DFT results

## monoclinic HfSnPb (C2/m, monoclinic), superlattice with a 2 + 2 repeat
PET-MAD-S 1.6 (machine-learned potential) results
bulk modulus B0: 77 GPa